{"formula": "Mg2PN3", "sg": "Cmc21", "case": "interstitial Cu", "xc": "hybrid DFT (HSE06)", "charge-state transition level (2+/1+) referenced to the VBM [eV]": 0.72, "charge-state transition level (2+/1+) under the CBM [eV]": 4.35}
{"formula": "MgGa2SnAs4", "sg": "I-42m, No. 121", "case": "interstitial H (H(i))", "xc": "r2SCAN+rVV10 with HSE06 band edges", "charge-state transition level (1+/1-) referenced to the VBM [eV]": 0.86, "charge-state transition level (1+/1-) under the CBM [eV]": 0.30}
{"formula": "KErO2", "sg": "R-3m, No. 166", "case": "C substitutional on O (C(O))", "xc": "hybrid DFT (HSE06)", "remark": "further charges may be stable; 4f levels left out", "charge-state transition level (4+/0) referenced to the VBM [eV]": 2.31, "charge-state transition level (4+/0) under the CBM [eV]": 3.33, "acceptor ionization energy (0/1-) [eV]": 3.56, "charge-state transition level (0/1-) under the CBM [eV]": 2.08, "charge-state transition level (1-/2-) referenced to the VBM [eV]": 4.34, "charge-state transition level (1-/2-) under the CBM [eV]": 1.30}
{"formula": "baddeleyite-type TiO2", "case": "C substitutional on O (C(O)), at (0.05, 0.74, 0.54) on a 4e lattice site", "xc": "DD-RSH-CAM", "charge-state transition level (0/2-) referenced to the VBM [eV]": 2.98, "charge-state transition level (0/2-) under the CBM [eV]": 1.48}
{"formula": "Rb2SrThS4", "sg": "P2/m, No. 10", "case": "Th monovacancy (V(Th))", "xc": "r2SCAN+rVV10 with HSE06 band edges", "remark": "further charges may be stable", "charge-state transition level (2+/1+) referenced to the VBM [eV]": 0.70, "charge-state transition level (2+/1+) under the CBM [eV]": 2.51, "charge-state transition level (1+/0) referenced to the VBM [eV]": 1.01, "donor ionization energy (1+/0) [eV]": 2.19, "charge-state transition level (3-/4-) referenced to the VBM [eV]": 2.53, "charge-state transition level (3-/4-) under the CBM [eV]": 0.67}
{"formula": "MgZn3Se4", "sg": "P-43m", "case": "interstitial H", "xc": "hybrid DFT (HSE06)", "charge-state transition level (1+/1-) referenced to the VBM [eV]": 1.83, "charge-state transition level (1+/1-) under the CBM [eV]": 0.80}
{"formula": "CdGa4As4S", "sg": "R3m, No. 160", "case": "Cd monovacancy (V(Cd))", "xc": "DD-RSH-CAM", "remark": "further charges may be stable", "charge-state transition level (1-/2-) referenced to the VBM [eV]": 0.64, "charge-state transition level (1-/2-) under the CBM [eV]": 0.79}
{"formula": "Zn2SiO4 phase II", "case": "Co substitutional on Zn (Co(Zn))", "xc": "r2SCAN with HSE06 band edges", "charge-state transition level (2+/1+) referenced to the VBM [eV]": 0.41, "charge-state transition level (2+/1+) under the CBM [eV]": 4.33, "charge-state transition level (1+/0) referenced to the VBM [eV]": 1.81, "donor ionization energy (1+/0) [eV]": 2.93}
{"formula": "Cd5SeS4", "sg": "R3m", "case": "N on Se's site", "xc": "hybrid DFT (HSE06)", "remark": "further charges may be stable", "acceptor ionization energy (0/1-) [eV]": 0.44, "charge-state transition level (0/1-) under the CBM [eV]": 1.28}
{"formula": "monoclinic HfO2", "sg": "P21/c", "case": "Al on Hf's site next to Sn on Hf's site", "xc": "hybrid DFT (HSE06)", "acceptor ionization energy (0/1-) [eV]": 0.82, "charge-state transition level (0/1-) under the CBM [eV]": 4.87, "charge-state transition level (1-/3-) referenced to the VBM [eV]": 4.47, "charge-state transition level (1-/3-) under the CBM [eV]": 1.22}
{"formula": "Sr2Bi2O2S3", "sg": "C2/m, No. 12", "case": "Bi monovacancy (V(Bi))", "xc": "hybrid DFT (HSE06)", "remark": "further charges may be stable", "charge-state transition level (3+/1+) referenced to the VBM [eV]": 0.55, "charge-state transition level (3+/1+) under the CBM [eV]": 1.53, "charge-state transition level (1+/1-) referenced to the VBM [eV]": 0.95, "charge-state transition level (1+/1-) under the CBM [eV]": 1.13, "charge-state transition level (1-/3-) referenced to the VBM [eV]": 0.97, "charge-state transition level (1-/3-) under the CBM [eV]": 1.11}
{"formula": "In2GeS4", "sg": "Pnma, No. 62", "case": "interstitial H (H(i))", "xc": "hybrid DFT (HSE06)", "charge-state transition level (1+/1-) referenced to the VBM [eV]": 1.16, "charge-state transition level (1+/1-) under the CBM [eV]": 0.14}
{"formula": "YZnPO", "sg": "R-3m, No. 166", "case": "Al substitutional on Zn (Al(Zn))", "xc": "hybrid DFT (HSE06)", "charge-state transition level (1+/0) referenced to the VBM [eV]": 1.85, "donor ionization energy (1+/0) [eV]": 0.19, "acceptor ionization energy (0/1-) [eV]": 1.87, "charge-state transition level (0/1-) under the CBM [eV]": 0.17}
{"formula": "Y2OS2", "sg": "P21/c", "case": "Mg on Y's site, site 4e at 0.08 0.14 0.32", "xc": "DD-RSH-CAM", "remark": "further charges may be stable", "acceptor ionization energy (0/1-) [eV]": 0.52, "charge-state transition level (0/1-) under the CBM [eV]": 3.53}
{"formula": "SrCaMgSbAs", "sg": "Cmc21, No. 36", "case": "O substitutional on As (O(As))", "xc": "r2SCAN+rVV10 with HSE06 band edges", "charge-state transition level (1+/0) referenced to the VBM [eV]": 1.11, "donor ionization energy (1+/0) [eV]": 0.45, "acceptor ionization energy (0/1-) [eV]": 1.32, "charge-state transition level (0/1-) under the CBM [eV]": 0.24}
{"formula": "RbNaZn2P2", "sg": "P-3m1, No. 164", "case": "Pm substitutional on Na (Pm(Na))", "xc": "hybrid DFT (HSE06)", "remark": "further charges may be stable; 4f levels left out", "charge-state transition level (2+/1+) referenced to the VBM [eV]": 0.95, "charge-state transition level (2+/1+) under the CBM [eV]": 0.66}
{"formula": "Tm6UO12", "sg": "R-3", "case": "Tm vacancy", "xc": "r2SCAN with HSE06 band edges", "remark": "4f levels left out", "charge-state transition level (2-/3-) referenced to the VBM [eV]": 2.00, "charge-state transition level (2-/3-) under the CBM [eV]": 1.72}
{"formula": "Ba2ZnSi2O7", "sg": "C2/c, No. 15", "case": "Si on the Zn site (Si(Zn))", "xc": "r2SCAN with HSE06 band edges", "remark": "further charges may be stable", "charge-state transition level (2+/0) referenced to the VBM [eV]": 4.68, "charge-state transition level (2+/0) under the CBM [eV]": 1.24}
{"formula": "Sr(SCN)2", "sg": "C2/c, No. 15", "case": "N self-interstitial (N(i))", "xc": "hybrid DFT (HSE06)", "charge-state transition level (2-/3-) referenced to the VBM [eV]": 4.23, "charge-state transition level (2-/3-) under the CBM [eV]": 0.78}
{"formula": "Ag2BeGeS4", "sg": "I-4, No. 82", "case": "S monovacancy (V(S))", "xc": "DD-RSH-CAM", "charge-state transition level (2+/0) referenced to the VBM [eV]": 0.86, "charge-state transition level (2+/0) under the CBM [eV]": 2.29}
{"formula": "V2Te2O9", "sg": "P21/c, No. 14", "case": "C substitutional on O (C(O)), at (0.19, 0.64, 0.95) on a 4e lattice site", "xc": "r2SCAN with HSE06 band edges", "remark": "further charges may be stable", "charge-state transition level (4+/3+) referenced to the VBM [eV]": 2.31, "charge-state transition level (4+/3+) under the CBM [eV]": 0.93, "charge-state transition level (3+/1+) referenced to the VBM [eV]": 2.34, "charge-state transition level (3+/1+) under the CBM [eV]": 0.89, "charge-state transition level (1+/2-) referenced to the VBM [eV]": 2.52, "charge-state transition level (1+/2-) under the CBM [eV]": 0.71}
{"formula": "β-SiC", "case": "N–O complex (N(C)–O(C))", "xc": "hybrid DFT (HSE06)", "charge-state transition level (3+/2+) referenced to the VBM [eV]": 1.51, "charge-state transition level (3+/2+) under the CBM [eV]": 0.72, "charge-state transition level (2+/1+) referenced to the VBM [eV]": 1.88, "charge-state transition level (2+/1+) under the CBM [eV]": 0.35}
{"formula": "Ba2OTe", "sg": "P4/nmm, No. 129", "case": "O on the Te site (O(Te))", "xc": "DD-RSH-CAM", "charge-state transition level (1+/0) referenced to the VBM [eV]": 0.95, "donor ionization energy (1+/0) [eV]": 2.25}
{"formula": "Cd4TeSe2S", "sg": "I-42m, No. 121", "case": "In substitutional on Cd (In(Cd))", "xc": "hybrid DFT (HSE06)", "charge-state transition level (1+/0) referenced to the VBM [eV]": 1.54, "donor ionization energy (1+/0) [eV]": 0.02}
{"formula": "thenardite-type Ag2SO4", "case": "N substitutional on O (N(O))", "xc": "hybrid DFT (HSE06)", "charge-state transition level (1+/0) referenced to the VBM [eV]": 0.40, "donor ionization energy (1+/0) [eV]": 2.61, "acceptor ionization energy (0/1-) [eV]": 1.24, "charge-state transition level (0/1-) under the CBM [eV]": 1.77}
{"formula": "ordered Cd0.5Zn0.5Se", "sg": "I-42d, No. 122", "case": "Al substitutional on Zn (Al(Zn))", "xc": "hybrid DFT (HSE06)", "charge-state transition level (1+/0) referenced to the VBM [eV]": 1.88, "donor ionization energy (1+/0) [eV]": 0.02}
{"formula": "chalcopyrite BeSiAs2", "case": "As self-interstitial (As(i))", "xc": "hybrid DFT (HSE06)", "remark": "further charges may be stable", "charge-state transition level (1+/1-) referenced to the VBM [eV]": 0.96, "charge-state transition level (1+/1-) under the CBM [eV]": 0.69}
{"formula": "A-type Y2O3", "case": "O monovacancy (V(O)), position 1a, x/a = 0, y/b = 0, z/c = 0", "xc": "hybrid DFT (HSE06)", "remark": "further charges may be stable", "charge-state transition level (2+/0) referenced to the VBM [eV]": 4.39, "charge-state transition level (2+/0) under the CBM [eV]": 1.36}
{"formula": "AgIr(SO4)2", "sg": "C2/m, No. 12", "case": "N substitutional on O (N(O)), 8j site at (0.02, 0.26, 0.29)", "xc": "hybrid DFT (HSE06)", "acceptor ionization energy (0/1-) [eV]": 1.69, "charge-state transition level (0/1-) under the CBM [eV]": 1.93}
{"formula": "GaAl2As3", "sg": "Cc, No. 9", "case": "As self-interstitial (As(i))", "xc": "r2SCAN with HSE06 band edges", "remark": "further charges may be stable", "charge-state transition level (3+/1+) referenced to the VBM [eV]": 0.10, "charge-state transition level (3+/1+) under the CBM [eV]": 1.98, "acceptor ionization energy (0/1-) [eV]": 1.09, "charge-state transition level (0/1-) under the CBM [eV]": 0.99}
{"formula": "pyrite-type MgSe2", "case": "F substitutional on Se (F(Se))", "xc": "hybrid DFT (HSE06)", "remark": "further charges may be stable", "acceptor ionization energy (0/1-) [eV]": 0.74, "charge-state transition level (0/1-) under the CBM [eV]": 1.90}
{"formula": "Si", "case": "N–O complex (N(i)–O(i))", "xc": "DFT (r2SCAN)", "charge-state transition level (1+/1-) referenced to the VBM [eV]": 0.76}